Simulation summary

Formula & Space group & Case & Functional & Remark & Result \\
\hline
SrAgAl4 & Cmcm & - & r2SCAN & - & Drude plasma energy ħΩ_p 4.26 eV; r.m.s. Fermi speed 7.84 ×10⁵ m/s; figure of merit ρ0λ 22.9 ×10⁻¹⁶ Ω m²; smallest principal plasma frequency 3.44 eV; largest intraband plasma frequency 5.35 eV; product of bulk resistivity and mean free path (ρ0λ) along the optimal axis 15.5 ×10⁻¹⁶ Ω m² \\
Li2LaYTe4 & P2/m & - & r2SCAN+rVV10 & - & enthalpy of formation -1.55 eV atom⁻¹ \\
AcBiOSe2 & P4/nmm & - & r2SCAN shifted to the HSE06 gap + SOC & - & calculated absorption onset relative to the band gap 0.04 eV; direct absorption onset at α = 10 μm⁻¹ 1.16 eV; direct absorption coefficient at 589 nm 66 per μm; limiting efficiency of a 0.5-micrometre-thick solar cell based on the direct absorption spectrum 13.4 % \\
Y2Fe & I4/mmm & - & r2SCAN+rVV10 & - & enthalpy of formation 0.17 eV atom⁻¹ \\
Ba5Pd2AlO11 & Pnma & - & r2SCAN & - & nearest-neighbour Al–O distance 1.73 angstrom; nearest-neighbour Pd–O distance 1.93 angstrom; nearest-neighbour Ba–O distance 2.52 angstrom \\
Cu6AsSe2 & C2/c & - & r2SCAN & - & electric field gradient Vzz at As 8.89 ×10²¹ V/m²; asymmetry parameter η of the As EFG tensor 0.50; magnitude of the As quadrupole coupling constant 66.9 MHz; highest ν_NQR(As) 34.8 MHz; electric field gradient Vzz at Se 11.2 ×10²¹ V/m²; asymmetry parameter η of the Se EFG tensor 0.77 \\
TlV3O8 & P21/m & - & r2SCAN & - & pressure coefficient of the band gap dE_g/dP -160 meV/GPa; calculated band-gap deformation potential dE_g/d ln V 4.44 eV; calculated direct-gap volume deformation potential aV 4.44 eV; bulk modulus B 27.8 GPa \\
C4H2ClN3O2 & Pna21 & - & r2SCAN+rVV10 & - & electron effective mass 4.30 m_e \\
monazite-type neodymium orthoarsenate & - & - & r2SCAN & - & ⟨q_Bader⟩(Nd) 2.34 e; ⟨q_Bader⟩(As) 2.82 e; ⟨q_Bader⟩(O) -1.29 e \\
LiTlNbCl6 & P-31c & - & r2SCAN+rVV10 shifted to the HSE06 gap & - & long-wavelength refractive index 1.97; electronic dielectric constant 3.89; RI at 589 nm 1.87; Δn(λ → ∞) 0.023; birefringence at 589 nm 0.151; direct absorption onset at α = 1 μm⁻¹ 1.58 eV \\
CsCa(N3)3·H2O & P-1 & - & r2SCAN & - & elastic constant C45 -1.1 GPa; elastic constant C46 -1.3 GPa; elastic constant C56 1.5 GPa \\
Na2Ru3O8 & C2/m & - & r2SCAN & - & electron effective mass along c 3.1 m_e; electron effective mass along b 21 m_e \\
Ra2Ca2Bi2O & I4/mmm & - & r2SCAN shifted to the HSE06 gap + SOC & - & long-wavelength refractive index 3.22; electronic dielectric constant 10.4; RI at 589 nm 3.62; Δn(λ → ∞) 0.476; birefringence at 589 nm 0.409; direct absorption onset at α = 1 μm⁻¹ 0.35 eV \\
ZrIr4Zn2Ga & P4/mmm & - & r2SCAN & metallic, and in good metals electrons carry most of the heat & Pugh's ratio B/G 2.41; longitudinal speed of sound 4.88 km s⁻¹; shear sound velocity 2.52 km s⁻¹; average speed of sound 2.82 km s⁻¹; Debye temperature θD 344 K; κ_min 0.92 W/(m·K) \\
Nb3As & P42/n & - & r2SCAN & - & Drude plasma energy ħΩ_p 1.93 eV; r.m.s. Fermi speed 2.05 ×10⁵ m/s; figure of merit ρ0λ 29.1 ×10⁻¹⁶ Ω m²; smallest principal plasma frequency 1.92 eV; largest intraband plasma frequency 1.94 eV; product of bulk resistivity and mean free path (ρ0λ) along the optimal axis 28.1 ×10⁻¹⁶ Ω m² \\
Er7C2NI12 & P-1 & - & r2SCAN+rVV10 & - & shortest C–C bond length 1.43 angstrom; nearest-neighbour Er–N distance 2.13 angstrom; nearest-neighbour Er–C distance 2.18 angstrom; nearest-neighbour Er–I distance 2.92 angstrom \\
Rb2GeTe2Se & C2/m & - & r2SCAN+rVV10 & - & band center ε_5s − E_VBM of occupied Te states -9.78 eV; number of 5p electrons per tellurium atom in filled states 4.7; band center ε_5p − E_VBM of occupied Te states -1.01 eV; number of 4p electrons per selenium atom in filled states 4.6; band center ε_4p − E_VBM of occupied Se states -2.32 eV \\
La2Ir3PdSn4 & P-4m2 & 193Ir Mössbauer spectrum & r2SCAN & - & mean IS (vs. metallic Ir) 0.07 mm/s \\
PtIn & P63/mmc & - & r2SCAN & - & L* 78; CIE a* 1; b* 6; CIELAB chroma 6 \\
Ni2MnIn & Fm-3m & - & r2SCAN & - & number of 5p electrons per indium atom in filled states 2.8; indium 5p band centre (filled states only, Fermi level at zero) -3.73 eV \\
ordered Rh2As0.5P0.5 & P4/mmm & - & r2SCAN & - & interband ε2 averaged over 800–2500 nm 14 \\
C13H21Cl2Ir & P-1 & - & r2SCAN+rVV10 shifted to the HSE06 gap & - & direct absorption onset at α = 1 μm⁻¹ 3.86 eV; calculated absorption onset relative to the band gap 0.01 eV; direct absorption onset at α = 10 μm⁻¹ 4.46 eV; direct absorption coefficient at 589 nm 0.00 per μm; limiting efficiency of a 0.5-micrometre-thick solar cell based on the direct absorption spectrum 0.2 % \\
Sc6PtZn5 & Cmmm & - & r2SCAN & - & ⟨q_Bader⟩(Sc) 1.49 e; ⟨q_Bader⟩(Pt) -2.43 e; ⟨q_Bader⟩(Zn) -1.31 e \\
RbEuP4O12 & P21/c & - & r2SCAN & - & energy above the hull (EAH) 0.0 meV/atom; E_coh 5.37 eV atom⁻¹; density ρ 3.71 g/cc \\